Calculated properties

Formula, Symmetry, System, Functional, Remark, Result
"Si(100)-(2×1), with one F on each dimer atom", -, "etch step (*Si)2(*SiF)SiF + H(g) → (*Si)2SiHF + *SiF• (H• breaking the Si-Si dimer bond), 1.18 nm² cell", ωB97M-V//r2SCAN+rVV10, not checked against measurements, reaction energy referenced to the separated reactants -1.41 eV
SiH₂Cl on Cu(111), -, -, optB88-vdW//rev-vdW-DF2, the same calculation in rev-vdW-DF2 missed its lab check, "E_form (ref. SiH₄(g), HCl(g), H₂(g)) -1.34 eV"
α-cristobalite SiO₂(101) with a surface OCH₃ density of 4.9 nm⁻², -, "aniline adsorbed, 1.63 nm² cell", HSE06-D3(BJ)//r2SCAN+rVV10, not checked against measurements, E_ads of the molecule (negative = bound) -0.65 eV
Mo(110) with 3.6 I per nm² on its terrace, -, "etch step *MoI3 + *I → MoI4(g) (the Mo is an adatom, and takes I from the terrace), 1.12 nm² cell", r2SCAN+rVV10, -, transition-state Bader charge of the reacting I atom -0.43 e
BaAl₂Ge₂, "Pnma, No. 62", "r2SCAN structure, axes b < a < c", r2SCAN + spin-orbit coupling, "its Fermi surface is small, so slight doping could change this greatly", average carrier speed at the Fermi level 3.26 ×10⁵ m/s
gas-phase dissociative ionization e⁻ + Cu(acac)(SMe2) → Cu(SMe2)⁺ + acac + 2 e⁻, -, acac: acetylacetonato, PBE0-D3(BJ)//ωB97X-D3(BJ), not checked against measurements, thermochemical threshold Eth(0 K) 9.71 eV
wurtzite zinc monoxide, "P6₃mc, No. 186", "As dopant on a Zn site, charge +2, spin 1/2, about C3v symmetry, nucleus: Zn with 4 O at 1.94 to 2.16 Å, 3.35 Å from the atom with the most spin, mean of 3 alike", r2SCAN on HSE06 geometries, this charge is never the stable one, ⁶⁷Zn quadrupolar coupling constant CQ 28.1 MHz; site spin magnetisation (Voronoi-cell integration) 0.004 electrons
zinc-blende gallium monoarsenide, "F4̄3m, No. 216", "B interstitial defect, charge +1, no free-carrier scattering, 1e20 defects/cm³", PBEsol (partly with r2SCAN force constants) + T-matrix and Boltzmann transport, "the same calculation in r2SCAN missed its lab check on dopants that give free carriers; the defect's scattering is probably a little low; from a small supercell, whose images affect the defect strongly", κph at T = 200 K 26.3 W m-1 K-1; κph at T = 400 K 14.9 W m-1 K-1; κph at T = 600 K 10.5 W m-1 K-1